[r²SCAN on HSE06 geometries] β-Si3N4 (P63/m), vacancy of Si next to interstitial O, charge +3, spin 1/2, about C1 symmetry, nucleus: N with 1 O at 1.41 Å and 2 Si at 1.72 to 1.74 Å, 2.26 Å from the atom with the most spin: C_Q(¹⁴N) = 7.90 MHz, Voronoi atomic spin population ρ = 0.015 electrons